Relaxed structures from a DFT study of Mn substituting for Si at the coincidence interface of B20 CoSi(001) with Ti-terminated TiN(111)

They can include metastable forms and reference structures, such as a clean host or a free molecule. Learned potentials proposed many of the starting structures, and made any amorphous part.

A periodic cell (Co72MnN45Si71Ti60, net moment 3.1 μB), relaxed in r2SCAN with the first 54 atoms held:
249
Lattice="8.7644 0 0 -4.3822 13.1466 0 -0.7296 0.1152 23.0593" pbc="T T T"
N 1.45 0.997 18.618
N 7.294 0.954 18.637
N 2.917 3.534 18.581
N 0.014 3.611 18.566
N 5.823 3.569 18.634
N -1.472 6.168 18.585
N 1.44 6.208 18.599
N 4.365 6.162 18.616
N 4.38 0.949 18.683
N -2.945 8.817 18.679
N -0.006 8.824 18.674
N 2.901 8.774 18.662
N -1.475 11.44 18.699
N -4.361 11.509 18.673
N 1.457 11.472 18.734
Ti 2.895 5.268 19.647
Ti -1.435 2.768 19.661
Ti -1.472 7.897 19.737
Ti 2.973 10.552 19.706
Ti 0.004 0.122 19.779
Ti 2.877 0.099 19.753
Ti 4.371 2.693 19.843
Ti 1.453 2.789 19.82
Ti 5.835 5.296 19.815
Ti -0.015 5.352 19.8
Ti 4.337 7.865 19.83
Ti -2.953 10.542 19.849
Ti 1.444 7.903 19.906
Ti -0.01 10.596 19.942
Ti 1.472 13.241 19.915
Co -0.924 4.048 21.729
Co 3.558 4.154 21.725
Si 2.731 1.835 21.796
Si -1.687 6.347 21.818
Si 2.69 6.474 21.803
Si 6.923 1.785 21.872
Co -0.784 8.612 21.863
Co 3.519 8.699 21.856
Co -0.718 12.825 21.891
Co 3.406 12.785 21.879
Si -1.666 10.73 22
Si 2.469 10.727 22.034
Si 1.313 4.169 22.196
Si -3.056 12.839 22.184
Si 5.69 4.057 22.405
Si -3.041 8.518 22.393
Co 0.435 1.923 22.494
Co 0.453 6.366 22.608
Co 4.849 6.366 22.59
Si 1.326 8.508 22.609
Co 4.795 1.92 22.721
Co -3.926 10.729 22.677
Si 1.307 12.811 22.71
Co 0.402 10.696 22.89
Co -1.052 5.256 0.844
Co 3.33 5.258 0.806
Co 3.284 0.834 0.855
Co 7.748 0.881 0.947
Si -0.146 3.102 0.881
Si 4.185 3.127 0.886
Si -0.158 7.496 0.944
Si 4.235 7.512 0.93
Co -1.08 9.615 0.971
Co 3.346 9.646 1.016
Si -0.194 11.883 1.045
Si 4.236 11.868 1.019
Si 1.191 0.914 1.709
Si 1.207 5.288 1.672
Si 5.572 5.287 1.677
Si 5.568 0.922 1.783
Co 2.071 3.036 1.756
Co 6.471 3.052 1.784
Co -2.303 7.42 1.797
Co 2.088 7.432 1.816
Si -3.192 9.677 1.78
Si 1.198 9.665 1.864
Co -2.307 11.812 1.867
Co 2.083 11.827 1.909
Co -0.116 3.978 3.037
Co 4.251 3.973 3.037
Si 3.369 1.744 3.125
Si 7.773 1.747 3.145
Si -0.994 6.102 3.109
Si 3.392 6.105 3.099
Co -0.141 8.338 3.11
Co 4.264 8.344 3.106
Co -0.146 12.761 3.128
Co 4.271 12.756 3.133
Si -1.006 10.493 3.196
Si 3.398 10.505 3.208
Si 2.012 3.923 3.911
Si 6.399 3.923 3.917
Co 1.146 1.784 4.002
Co 5.525 1.781 4.004
Co 1.143 6.158 3.974
Co 5.525 6.156 3.974
Si -2.362 8.3 3.963
Si 2.022 8.299 3.97
Co -3.233 10.544 4.049
Si -2.376 12.691 3.995
Si 2.011 12.693 4.006
Co 1.137 10.55 4.058
Co 3.329 5.238 5.241
Co 3.333 0.867 5.287
Co 7.719 0.861 5.296
Si -0.18 3.096 5.308
Si 4.204 3.101 5.293
Co -1.042 5.235 5.252
Si -0.176 7.482 5.33
Si 4.215 7.487 5.325
Co -1.056 9.628 5.328
Co 3.334 9.625 5.322
Si -0.183 11.866 5.379
Si 4.207 11.864 5.375
Si 1.186 5.297 6.112
Si 5.594 5.283 6.098
Si 1.185 0.899 6.155
Si 5.585 0.901 6.158
Co 2.055 3.04 6.178
Co 6.465 3.033 6.183
Co -2.31 7.447 6.192
Co 2.042 7.451 6.187
Si -3.187 9.681 6.195
Si 1.196 9.685 6.187
Co -2.327 11.809 6.252
Co 2.077 11.81 6.255
Co -0.117 3.972 7.44
Co 4.287 3.971 7.4
Si 3.38 6.126 7.428
Si 3.392 1.719 7.5
Si -1.012 6.112 7.515
Co -0.116 8.376 7.494
Co 4.265 8.361 7.48
Co -0.096 12.731 7.506
Co 4.257 12.748 7.513
Si 7.778 1.741 7.631
Si -1.009 10.506 7.612
Si 3.39 10.498 7.623
Si 1.964 3.891 8.293
Si 6.468 3.913 8.334
Co 1.089 6.187 8.342
Co 5.523 6.151 8.287
Co 1.151 1.756 8.381
Co 5.555 1.763 8.361
Si -2.359 8.281 8.367
Si 2.023 8.284 8.36
Si -2.398 12.656 8.402
Si 2.042 12.679 8.407
Co -3.256 10.539 8.49
Co 1.129 10.529 8.457
Co 3.31 5.235 9.455
Co 3.33 0.826 9.608
Si 4.235 3.114 9.629
Co -1.059 5.291 9.71
Co -1.013 9.55 9.742
Si 4.218 7.412 9.75
Co 3.344 9.545 9.754
Co 7.733 0.764 9.851
Si -0.132 7.425 10.007
Si -0.167 11.857 9.957
Mn -0.137 3.094 10.112
Si 4.232 11.703 10.208
Si 5.35 5.206 10.342
Si 1.252 5.136 10.374
Si 5.431 0.971 10.49
Co 2.279 3.072 10.486
Co 6.251 3.125 10.529
Co -2.366 7.253 10.512
Co 2.108 7.274 10.507
Si 1.272 0.985 10.56
Si -3.176 9.454 10.56
Si 1.218 9.56 10.555
Co -2.288 11.76 10.628
Co 1.979 11.834 10.618
Ti 4.387 2.696 12.441
Ti 2.918 5.336 12.433
Ti 2.911 0.093 12.51
Ti -0.038 5.385 12.504
Ti 4.362 8.024 12.463
Ti -1.506 8.062 12.536
Ti -0.013 10.635 12.543
Ti -4.393 13.153 12.518
Ti 1.423 2.7 12.606
Ti 7.304 2.681 12.604
Ti 1.446 8.029 12.635
Ti 2.904 10.578 12.572
Ti 5.892 5.376 12.659
Ti -2.95 10.663 12.714
Ti 1.486 13.164 12.699
N 4.38 4.457 13.637
N -0.012 1.79 13.738
N 2.92 1.831 13.681
N 5.832 1.827 13.731
N -1.447 4.429 13.697
N 1.452 4.49 13.668
N -0.027 7.114 13.688
N 2.917 7.102 13.689
N 5.825 7.155 13.705
N -1.479 9.766 13.742
N -0.018 12.364 13.726
N 4.359 9.72 13.763
N 1.448 9.762 13.783
N 2.933 12.317 13.787
N -2.926 12.398 13.77
Ti 1.452 0.955 14.933
Ti 4.364 0.964 14.946
Ti -0.018 3.604 14.925
Ti 2.936 3.599 14.864
Ti 5.825 3.571 14.897
Ti -1.467 6.214 14.904
Ti 1.457 6.207 14.87
Ti 4.357 6.21 14.879
Ti -2.936 8.844 14.948
Ti 2.917 8.838 14.947
Ti -0.027 8.858 14.943
Ti 7.313 0.944 14.958
Ti -1.442 11.486 14.96
Ti 1.437 11.457 14.967
Ti 4.357 11.486 14.992
N 2.915 5.339 16.13
N 5.827 5.342 16.149
N -0.008 5.35 16.148
N 1.466 2.715 16.156
N 4.372 2.706 16.153
N 7.29 2.707 16.16
N -1.476 7.966 16.186
N 1.443 7.971 16.187
N 4.369 7.961 16.178
N -2.926 10.592 16.221
N -0.013 10.59 16.228
N 2.908 10.58 16.216
N -4.386 13.223 16.202
N -1.458 13.218 16.199
N 1.442 13.215 16.212
Ti 0.007 1.826 17.406
Ti 2.915 1.832 17.417
Ti 5.825 1.817 17.421
Ti 1.442 4.447 17.357
Ti 4.392 4.443 17.401
Ti -1.482 4.471 17.404
Ti -0.003 7.086 17.418
Ti 2.905 7.091 17.418
Ti 5.817 7.079 17.425
Ti -2.933 12.328 17.43
Ti -1.466 9.725 17.485
Ti 1.436 9.72 17.486
Ti 4.373 9.709 17.47
Ti 0.006 12.331 17.508
Ti 2.906 12.358 17.471

A periodic cell (Co72MnN45Si71Ti60, net moment 5.2 μB), relaxed in r2SCAN with the first 54 atoms held:
249
Lattice="8.7644 0 0 -4.3822 13.1466 0 -0.7296 0.1152 23.0593" pbc="T T T"
N 1.45 0.997 18.618
N 7.294 0.954 18.637
N 2.917 3.534 18.581
N 0.014 3.611 18.566
N 5.823 3.569 18.634
N -1.472 6.168 18.585
N 1.44 6.208 18.599
N 4.365 6.162 18.616
N 4.38 0.949 18.683
N -2.945 8.817 18.679
N -0.006 8.824 18.674
N 2.901 8.774 18.662
N -1.475 11.44 18.699
N -4.361 11.509 18.673
N 1.457 11.472 18.734
Ti 2.895 5.268 19.647
Ti -1.435 2.768 19.661
Ti -1.472 7.897 19.737
Ti 2.973 10.552 19.706
Ti 0.004 0.122 19.779
Ti 2.877 0.099 19.753
Ti 4.371 2.693 19.843
Ti 1.453 2.789 19.82
Ti 5.835 5.296 19.815
Ti -0.015 5.352 19.8
Ti 4.337 7.865 19.83
Ti -2.953 10.542 19.849
Ti 1.444 7.903 19.906
Ti -0.01 10.596 19.942
Ti 1.472 13.241 19.915
Co -0.924 4.048 21.729
Co 3.558 4.154 21.725
Si 2.731 1.835 21.796
Si -1.687 6.347 21.818
Si 2.69 6.474 21.803
Si 6.923 1.785 21.872
Co -0.784 8.612 21.863
Co 3.519 8.699 21.856
Co -0.718 12.825 21.891
Co 3.406 12.785 21.879
Si -1.666 10.73 22
Si 2.469 10.727 22.034
Si 1.313 4.169 22.196
Si -3.056 12.839 22.184
Si 5.69 4.057 22.405
Si -3.041 8.518 22.393
Co 0.435 1.923 22.494
Co 0.453 6.366 22.608
Co 4.849 6.366 22.59
Si 1.326 8.508 22.609
Co 4.795 1.92 22.721
Co -3.926 10.729 22.677
Si 1.307 12.811 22.71
Co 0.402 10.696 22.89
Co -1.052 5.253 0.842
Co 3.329 5.253 0.805
Co 3.287 0.832 0.853
Co 7.75 0.878 0.947
Si -0.146 3.097 0.881
Si 4.185 3.12 0.886
Si -0.156 7.494 0.945
Si 4.234 7.509 0.93
Co -1.08 9.612 0.971
Co 3.347 9.644 1.017
Si -0.195 11.882 1.049
Si 4.238 11.864 1.02
Si 1.194 0.907 1.708
Si 1.207 5.283 1.672
Si 5.571 5.281 1.675
Si 5.566 0.915 1.783
Co 2.075 3.032 1.753
Co 6.47 3.046 1.785
Co -2.304 7.412 1.8
Co 2.087 7.425 1.814
Si -3.192 9.674 1.78
Si 1.2 9.659 1.864
Co -2.31 11.803 1.872
Co 2.084 11.82 1.909
Co -0.113 3.97 3.034
Co 4.251 3.967 3.034
Si 3.369 1.732 3.124
Si 7.775 1.739 3.144
Si -0.99 6.096 3.109
Si 3.393 6.099 3.099
Co -0.136 8.331 3.112
Co 4.272 8.336 3.107
Co -0.14 12.749 3.136
Co 4.274 12.746 3.135
Si -1.002 10.486 3.199
Si 3.401 10.497 3.21
Si 2.013 3.914 3.909
Si 6.401 3.916 3.916
Co 1.148 1.774 4
Co 5.524 1.774 4.002
Co 5.527 6.148 3.968
Co 1.146 6.15 3.973
Si -2.358 8.291 3.967
Si 2.026 8.288 3.972
Si -2.375 12.681 3.998
Si 2.013 12.681 4.008
Co -3.23 10.536 4.052
Co 1.142 10.535 4.062
Co -1.041 5.231 5.248
Co 3.333 5.23 5.239
Co 3.328 0.853 5.288
Co 7.723 0.854 5.291
Si -0.181 3.09 5.303
Si 4.204 3.09 5.294
Si -0.169 7.47 5.334
Si 4.222 7.473 5.327
Co -1.05 9.614 5.331
Co 3.341 9.609 5.324
Si -0.181 11.851 5.381
Si 4.211 11.854 5.381
Si 5.581 0.885 6.147
Si 1.187 5.278 6.105
Si 5.591 5.27 6.093
Si 1.181 0.893 6.166
Co 2.053 3.023 6.161
Co 6.461 3.031 6.171
Co -2.306 7.433 6.197
Co 2.057 7.429 6.194
Si -3.18 9.67 6.196
Si 1.205 9.669 6.192
Co -2.324 11.795 6.265
Co 2.08 11.794 6.252
Co -0.12 3.961 7.438
Co 4.277 3.954 7.409
Si 3.393 6.11 7.445
Si 3.374 1.705 7.502
Si -0.999 6.09 7.533
Co -0.1 8.347 7.492
Co 4.293 8.344 7.49
Co -0.101 12.714 7.501
Co 4.269 12.736 7.52
Si 7.764 1.718 7.593
Si -0.992 10.486 7.617
Si 3.4 10.483 7.627
Co 5.553 1.726 8.327
Si 1.992 3.878 8.253
Si 6.414 3.915 8.322
Co 5.551 6.149 8.263
Co 1.109 6.16 8.344
Co 1.104 1.778 8.437
Si -2.331 8.265 8.37
Si 2.04 8.267 8.363
Co 1.156 10.504 8.448
Si -2.397 12.646 8.406
Si 2.052 12.66 8.404
Co -3.253 10.517 8.499
Co 3.277 5.201 9.475
Co 3.337 0.814 9.609
Si 4.247 3.078 9.643
Co -0.979 5.149 9.699
Co -0.982 9.524 9.745
Co 7.767 0.779 9.835
Si 4.273 7.313 9.812
Co 3.398 9.487 9.758
Si -0.152 11.822 9.931
Si -0.103 7.38 10.007
Si -0.108 3.023 10.181
Si 4.246 11.684 10.221
Si 5.441 0.895 10.447
Si 1.25 5.13 10.386
Mn 5.378 5.087 10.412
Co 2.216 3.034 10.457
Co 6.382 2.974 10.479
Co -2.286 7.202 10.505
Co 2.127 7.274 10.512
Si 1.292 0.898 10.564
Si -3.13 9.414 10.562
Si 1.247 9.552 10.55
Co -2.266 11.735 10.628
Co 1.993 11.84 10.615
Ti 4.397 2.713 12.426
Ti 2.916 5.34 12.428
Ti 2.92 0.095 12.518
Ti -0.043 5.407 12.509
Ti 4.365 8.023 12.461
Ti -1.501 8.07 12.537
Ti -0.004 10.634 12.543
Ti -4.385 13.141 12.531
Ti 1.415 2.694 12.602
Ti 7.316 2.692 12.6
Ti 1.449 8.032 12.639
Ti 2.907 10.581 12.576
Ti 5.862 5.403 12.66
Ti -2.947 10.659 12.708
Ti 1.493 13.179 12.7
N -0.012 1.789 13.735
N 2.922 1.839 13.669
N 5.834 1.838 13.721
N -1.454 4.447 13.686
N 1.446 4.493 13.665
N 4.373 4.46 13.662
N -0.026 7.123 13.695
N 2.916 7.106 13.692
N 5.825 7.172 13.715
N -1.476 9.771 13.745
N -0.011 12.367 13.721
N 4.361 9.725 13.764
N 1.451 9.765 13.784
N 2.931 12.319 13.788
N -2.92 12.396 13.773
Ti 1.455 0.961 14.932
Ti 4.367 0.969 14.943
Ti -0.018 3.605 14.926
Ti 2.929 3.597 14.857
Ti 5.829 3.571 14.892
Ti -1.466 6.225 14.908
Ti 1.456 6.21 14.872
Ti 4.355 6.22 14.884
Ti 2.916 8.843 14.948
Ti -0.024 8.864 14.946
Ti 7.312 0.953 14.955
Ti -2.938 8.855 14.951
Ti -1.441 11.491 14.959
Ti 1.437 11.464 14.967
Ti 4.359 11.491 14.994
N 4.371 2.709 16.149
N 2.913 5.34 16.13
N 5.826 5.346 16.149
N -0.009 5.353 16.146
N 1.466 2.716 16.155
N 7.29 2.711 16.16
N -1.476 7.969 16.186
N 1.444 7.973 16.188
N 4.369 7.965 16.18
N -2.924 10.596 16.222
N -0.012 10.593 16.229
N 2.909 10.584 16.217
N -4.386 13.226 16.202
N -1.456 13.222 16.198
N 1.443 13.219 16.212
Ti 0.007 1.827 17.403
Ti 2.915 1.833 17.417
Ti 5.825 1.818 17.419
Ti 1.44 4.449 17.356
Ti 4.392 4.444 17.399
Ti -1.483 4.472 17.402
Ti -0.003 7.087 17.418
Ti 2.905 7.093 17.421
Ti 5.817 7.08 17.427
Ti -2.931 12.33 17.431
Ti -1.466 9.726 17.485
Ti 1.436 9.722 17.487
Ti 4.373 9.71 17.471
Ti 0.006 12.332 17.508
Ti 2.906 12.359 17.472

A periodic cell (Co72MnN45Si71Ti60, net moment 7.7 μB), relaxed in r2SCAN with the first 54 atoms held:
249
Lattice="8.7644 0 0 -4.3822 13.1466 0 -0.7296 0.1152 23.0593" pbc="T T T"
N 1.45 0.997 18.618
N 7.294 0.954 18.637
N 2.917 3.534 18.581
N 0.014 3.611 18.566
N 5.823 3.569 18.634
N -1.472 6.168 18.585
N 1.44 6.208 18.599
N 4.365 6.162 18.616
N 4.38 0.949 18.683
N -2.945 8.817 18.679
N -0.006 8.824 18.674
N 2.901 8.774 18.662
N -1.475 11.44 18.699
N -4.361 11.509 18.673
N 1.457 11.472 18.734
Ti 2.895 5.268 19.647
Ti -1.435 2.768 19.661
Ti -1.472 7.897 19.737
Ti 2.973 10.552 19.706
Ti 0.004 0.122 19.779
Ti 2.877 0.099 19.753
Ti 4.371 2.693 19.843
Ti 1.453 2.789 19.82
Ti 5.835 5.296 19.815
Ti -0.015 5.352 19.8
Ti 4.337 7.865 19.83
Ti -2.953 10.542 19.849
Ti 1.444 7.903 19.906
Ti -0.01 10.596 19.942
Ti 1.472 13.241 19.915
Co -0.924 4.048 21.729
Co 3.558 4.154 21.725
Si 2.731 1.835 21.796
Si -1.687 6.347 21.818
Si 2.69 6.474 21.803
Si 6.923 1.785 21.872
Co -0.784 8.612 21.863
Co 3.519 8.699 21.856
Co -0.718 12.825 21.891
Co 3.406 12.785 21.879
Si -1.666 10.73 22
Si 2.469 10.727 22.034
Si 1.313 4.169 22.196
Si -3.056 12.839 22.184
Si 5.69 4.057 22.405
Si -3.041 8.518 22.393
Co 0.435 1.923 22.494
Co 0.453 6.366 22.608
Co 4.849 6.366 22.59
Si 1.326 8.508 22.609
Co 4.795 1.92 22.721
Co -3.926 10.729 22.677
Si 1.307 12.811 22.71
Co 0.402 10.696 22.89
Co -1.051 5.261 0.842
Co 3.332 5.263 0.805
Co 3.287 0.836 0.853
Co 7.75 0.883 0.946
Si -0.144 3.105 0.879
Si 4.186 3.129 0.883
Si -0.154 7.503 0.944
Si 4.236 7.518 0.93
Co -1.079 9.62 0.973
Co 3.348 9.65 1.017
Si -0.193 11.887 1.048
Si 4.238 11.871 1.02
Si 1.194 0.919 1.707
Co 2.075 3.044 1.748
Si 1.21 5.295 1.668
Si 5.574 5.294 1.673
Si 5.568 0.925 1.782
Co 6.472 3.057 1.78
Co -2.302 7.428 1.796
Co 2.088 7.441 1.816
Si -3.19 9.686 1.781
Si 1.201 9.673 1.866
Co -2.309 11.816 1.872
Co 2.084 11.833 1.911
Co -0.113 3.987 3.028
Co 4.252 3.982 3.028
Si 3.37 1.749 3.119
Si 7.776 1.753 3.139
Si -0.989 6.114 3.104
Si 3.399 6.119 3.092
Co -0.137 8.349 3.112
Co 4.273 8.355 3.107
Co -0.142 12.767 3.133
Co 4.276 12.762 3.133
Si -1.001 10.504 3.2
Si 3.403 10.515 3.21
Si 2.017 3.935 3.899
Si 6.403 3.938 3.902
Co 1.153 1.793 3.994
Co 5.524 1.794 3.999
Co 1.147 6.175 3.965
Co 5.532 6.173 3.964
Si -2.354 8.314 3.967
Si 2.028 8.315 3.971
Si -2.374 12.703 3.998
Si 2.014 12.705 4.007
Co -3.231 10.558 4.056
Co 1.143 10.562 4.061
Co -1.046 5.253 5.244
Co 3.34 5.259 5.225
Co 3.328 0.88 5.292
Co 7.726 0.878 5.291
Si -0.177 3.113 5.283
Si 4.197 3.113 5.277
Si -0.169 7.496 5.333
Si 4.233 7.507 5.328
Co -1.048 9.644 5.332
Co 3.345 9.637 5.329
Si -0.179 11.882 5.384
Si 4.214 11.882 5.385
Si 5.585 0.918 6.149
Si 1.198 5.307 6.079
Si 5.597 5.301 6.086
Si 1.178 0.926 6.167
Co 2.05 3.045 6.16
Co 6.47 3.054 6.157
Co -2.304 7.455 6.208
Co 2.064 7.473 6.198
Si -3.168 9.7 6.207
Si 1.208 9.711 6.196
Co -2.327 11.84 6.267
Co 2.081 11.834 6.259
Co -0.122 4.003 7.399
Co 4.288 3.975 7.383
Si 3.41 6.139 7.414
Si 3.376 1.743 7.507
Co -0.095 8.388 7.483
Co 4.307 8.38 7.497
Co -0.099 12.767 7.503
Co 4.273 12.775 7.533
Si 7.769 1.749 7.587
Si -0.986 6.148 7.559
Si -0.996 10.534 7.606
Si 3.4 10.521 7.618
Si 1.988 3.92 8.248
Co 5.561 1.789 8.347
Si 6.435 3.933 8.278
Co 5.533 6.148 8.288
Co 1.155 6.164 8.28
Co 1.088 1.839 8.45
Si -2.279 8.273 8.422
Si 2.003 8.306 8.388
Si -2.392 12.695 8.417
Si 2.049 12.711 8.414
Co -3.242 10.57 8.492
Co 1.135 10.573 8.45
Co 3.328 5.223 9.443
Co 3.325 0.878 9.628
Si 4.217 3.111 9.649
Co -1.02 5.166 9.676
Si 4.271 7.433 9.73
Co 3.382 9.576 9.724
Co 7.744 0.858 9.847
Co -1.026 9.702 9.774
Mn -0.102 7.465 10.027
Si -0.155 11.914 9.966
Si 4.237 11.751 10.185
Si -0.132 3.099 10.253
Si 5.365 5.171 10.338
Si 1.258 5.259 10.352
Si 5.449 0.995 10.489
Co 2.191 3.133 10.475
Co 6.32 3.125 10.487
Co -2.407 7.199 10.543
Co 2.248 7.315 10.524
Si 1.255 9.572 10.541
Si 1.278 0.96 10.576
Si -3.172 9.457 10.557
Co -2.292 11.802 10.644
Co 1.996 11.878 10.619
Ti 2.916 5.325 12.421
Ti 2.91 0.086 12.525
Ti 4.391 2.682 12.45
Ti -0.038 5.368 12.499
Ti 4.361 8.015 12.465
Ti -0.011 10.627 12.533
Ti -4.39 13.141 12.531
Ti 1.415 2.678 12.616
Ti 7.308 2.66 12.599
Ti -1.515 8.043 12.553
Ti 1.443 8.023 12.636
Ti 2.905 10.577 12.566
Ti 5.891 5.369 12.66
Ti -2.947 10.657 12.711
Ti 1.483 13.158 12.703
N 4.379 4.45 13.638
N -0.014 1.781 13.748
N 2.923 1.826 13.682
N 5.831 1.818 13.732
N -1.445 4.419 13.693
N 1.448 4.482 13.665
N -0.028 7.097 13.69
N 2.915 7.091 13.691
N 5.82 7.143 13.715
N -1.478 9.76 13.741
N -0.018 12.352 13.73
N 4.357 9.714 13.761
N 1.449 9.755 13.777
N 2.929 12.311 13.79
N -2.923 12.389 13.779
Ti 1.456 0.95 14.94
Ti 4.366 0.961 14.949
Ti -0.02 3.596 14.932
Ti 2.933 3.592 14.859
Ti 5.825 3.561 14.893
Ti -1.469 6.207 14.909
Ti 1.457 6.201 14.87
Ti 4.355 6.205 14.88
Ti -2.937 8.839 14.948
Ti 2.913 8.831 14.941
Ti -0.026 8.85 14.94
Ti 7.308 0.939 14.961
Ti 1.438 11.445 14.963
Ti -1.444 11.478 14.962
Ti 4.358 11.478 14.992
N -0.008 5.346 16.149
N 2.914 5.334 16.13
N 5.826 5.337 16.15
N 1.466 2.711 16.157
N 4.372 2.703 16.154
N 7.289 2.703 16.161
N -1.477 7.962 16.186
N 1.443 7.967 16.187
N 4.367 7.957 16.178
N -2.926 10.588 16.223
N -0.012 10.584 16.228
N 2.908 10.576 16.216
N -4.388 13.219 16.205
N -1.458 13.214 16.202
N 1.442 13.21 16.215
Ti 0.008 1.824 17.407
Ti 2.915 1.831 17.419
Ti 5.826 1.816 17.423
Ti 1.442 4.445 17.357
Ti 4.391 4.442 17.401
Ti -1.483 4.469 17.404
Ti -0.003 7.083 17.417
Ti 2.905 7.09 17.419
Ti 5.817 7.077 17.427
Ti -2.933 12.326 17.433
Ti -1.467 9.723 17.485
Ti 1.436 9.719 17.486
Ti 4.372 9.707 17.469
Ti 0.006 12.329 17.507
Ti 2.905 12.356 17.473
